{"formula": "surface reaction Al(CH3)3Cl_ads → Al(CH3)3_ads + Cl_ads on single-crystal Cu(111)", "xc": "optB88-vdW//rev-vdW-DF2", "remark": "the same calculation in rev-vdW-DF2 missed its lab check; only an estimate, as no saddle converged", "activation energy from the adsorbed reactant [eV]": 0.17}
{"formula": "reaction MoCp2* → Mo(cyclo[CCHCHCHCH])(Cp)* + H* on Si-terminated Mo3Si(110)", "xc": "r²SCAN+rVV10//rev-vdW-DF2", "remark": "the same calculation in rev-vdW-DF2 missed its lab check", "activation energy from the adsorbed reactant [eV]": 0.44}
{"formula": "bond cleavage in MoO(OH)* yielding MoO2* and H* on the Mo/N-terminated (001) facet of β-phase Mo2N", "xc": "RPBE//rev-vdW-DF2", "activation energy from the adsorbed reactant [eV]": 0.97}
{"formula": "the reaction CCHCH2CHCCH2CH2CHO* → CCHCH2CCCH2CH2CHO* + H* on Ru(0001)", "xc": "rev-vdW-DF2", "remark": "this method missed its lab check", "activation energy from the adsorbed reactant [eV]": 0.12}
{"formula": "surface reaction CHCHCHCHCH_ads → CHCHCCHCH_ads + H_ads on single-crystal Mo(110)", "xc": "RPBE//rev-vdW-DF2", "activation energy from the adsorbed reactant [eV]": 0.49}
{"formula": "dissociation of adsorbed Ta(NH3)F3 to adsorbed TaF3 and NH3 on N-terminated ε-TaN(10-11)", "xc": "r²SCAN+rVV10//rev-vdW-DF2", "remark": "the same calculation in rev-vdW-DF2 missed its lab check", "activation energy from the adsorbed reactant [eV]": 0.39}
{"formula": "the reaction CH2CCH* → CHCCH* + H* on Si-terminated hexagonal MoSi2(10-11)", "xc": "optB88-vdW//rev-vdW-DF2", "remark": "the same calculation in rev-vdW-DF2 missed its lab check", "activation energy from the adsorbed reactant [eV]": 0.84}
{"formula": "the reaction SiClI3* → SiI3* + Cl* on Ni/Si-terminated NiSi(111)", "xc": "r²SCAN+rVV10//rev-vdW-DF2", "remark": "the same calculation in rev-vdW-DF2 missed its lab check; the path may rise further; a lower path, on which other bonds change too, may exist; only an estimate, as no saddle converged", "activation energy from the adsorbed reactant [eV]": 0.43, "apparent activation barrier, referenced to the gas-phase reactant [eV]": -0.38}
{"formula": "the reaction HMe-amd* → Me-amd* + H* on Sc/Si-terminated ScSi(010) (axes c < a < b)", "case": "HMe-amd: N,N'-dimethylacetamidine, Me-amd: N,N'-dimethylacetamidinate", "xc": "RPBE//rev-vdW-DF2", "remark": "the program warned about an electronic state", "activation energy from the adsorbed reactant [eV]": 0.42, "apparent activation barrier, referenced to the gas-phase reactant [eV]": -0.14}
{"formula": "AlH2F(a) → AlHF(a) + H(a) on IrAl(110)-Al/Ir", "xc": "r²SCAN+rVV10//rev-vdW-DF2", "remark": "the same calculation in rev-vdW-DF2 missed its lab check; a bond is so stretched that an adsorbate may be little more than its pieces", "activation energy from the adsorbed reactant [eV]": 0.13}
{"formula": "reaction Al(CH3)2(Cp)* → Al(CH3)(Cp)* + CH3* on Al-terminated γ-TiAl(110)", "xc": "RPBE//rev-vdW-DF2", "remark": "the saddle has no imaginary mode on a rigid slab; the reactant is unbound in this method, so this means little; the top lies below the separated reactants or products", "activation energy from the adsorbed reactant [eV]": -0.01}
{"formula": "scission of a ring bond in cyclo[C(CH3)(O)CHCHCHCH]*, yielding CH3C(O)CHCHCHCH*, on Ir(111)", "xc": "RPBE//rev-vdW-DF2", "activation energy from the adsorbed reactant [eV]": 0.75}
{"formula": "HCHO(a) → HCO(a) + H(a) on Al3Sc(111)-Al/Sc", "xc": "r²SCAN+rVV10//rev-vdW-DF2", "remark": "the same calculation in rev-vdW-DF2 missed its lab check", "activation energy from the adsorbed reactant [eV]": 1.00, "apparent activation barrier, referenced to the gas-phase reactant [eV]": -1.41}
{"formula": "the reaction C2H6* → 2 CH3* on N/Ti-terminated TiN(100)", "xc": "rev-vdW-DF2", "remark": "this method missed its lab check", "activation energy from the adsorbed reactant [eV]": 2.87, "apparent activation barrier, referenced to the gas-phase reactant [eV]": 2.62}
{"formula": "elementary step CCN* + * → C2* + N* on tetragonal WSi2(112) with Si termination", "xc": "optB88-vdW//rev-vdW-DF2", "remark": "the same calculation in rev-vdW-DF2 missed its lab check; a much lower path may exist", "activation energy from the adsorbed reactant [eV]": 1.64}
{"formula": "CH3NH2(a) → CH2NH2(a) + H(a) on the Al-terminated (100) face of RuAl", "xc": "rev-vdW-DF2", "remark": "this method missed its lab check; the program warned about an electronic state", "activation energy from the adsorbed reactant [eV]": 1.47}
{"formula": "the reaction CoCp(CO)2* → CoCp(CO)* + CO* on Si-terminated CoSi2(111)", "xc": "rev-vdW-DF2", "remark": "this method missed its lab check", "activation energy from the adsorbed reactant [eV]": 0.85, "apparent activation barrier, referenced to the gas-phase reactant [eV]": -0.48}
{"formula": "CH2CCHCCH* ⟶ CHCCHCCH* + H* at the Si-terminated (011) facet of PtSi (lattice constants b < a < c)", "xc": "rev-vdW-DF2", "remark": "this method missed its lab check", "activation energy from the adsorbed reactant [eV]": 1.71, "apparent activation barrier, referenced to the gas-phase reactant [eV]": -1.60}
{"formula": "Hf(NH2)Cl(a) → Hf(NH)Cl(a) + H(a) on HfN(100)-Hf/N", "xc": "r²SCAN+rVV10//rev-vdW-DF2", "remark": "the same calculation in rev-vdW-DF2 missed its lab check; the program warned about an electronic state; the barrier may be too low, as DFT didn't follow the whole path", "activation energy from the adsorbed reactant [eV]": 0.83}
{"formula": "Al(N(CH3)2)F* → Al(N(CH3)2)* + F* on the Al/Ni-terminated NiAl(110) surface", "xc": "optB88-vdW//rev-vdW-DF2", "remark": "the same calculation in rev-vdW-DF2 missed its lab check; the top lies below the separated reactants or products", "activation energy from the adsorbed reactant [eV]": 1.05}
{"formula": "breakdown of CHCHO already adsorbed on rhodium (111) into HCO* and CH*", "xc": "RPBE//rev-vdW-DF2", "activation energy from the adsorbed reactant [eV]": 0.62}
{"formula": "the reaction cyclo[CH2CH2CH2CHCHCH]* → chd* + H* on Si-terminated C54-TiSi2(111)", "case": "chd: 1,3-cyclohexadiene", "xc": "optB88-vdW//rev-vdW-DF2", "remark": "the same calculation in rev-vdW-DF2 missed its lab check", "activation energy from the adsorbed reactant [eV]": 0.95}
{"formula": "the reaction AlF3* → AlF2* + F* on Al-terminated Al3Ta(110)", "xc": "optB88-vdW//rev-vdW-DF2", "remark": "the same calculation in rev-vdW-DF2 missed its lab check; the top lies below the separated reactants or products", "activation energy from the adsorbed reactant [eV]": 0.76, "apparent activation barrier, referenced to the gas-phase reactant [eV]": -1.65}
{"formula": "breakdown of AlH(CH3)2I already adsorbed on Al-terminated θ-CuAl2(001) into co-products AlH(CH3)I* and CH3*", "xc": "RPBE//rev-vdW-DF2", "activation energy from the adsorbed reactant [eV]": 0.73}